1. WHfS₄ (P6̄m2), +1.6% biaxial strain in the (0001) plane: DFT-HSE06 (remark: doubtful: the step to a band edge, which was taken from another method's bands, may not hold here) calculated Eg 0.00 eV
2. AuCuSn₂ (R3), +2% biaxial strain in the (0001) plane: DFT-PBE calculated Eg 0.00 eV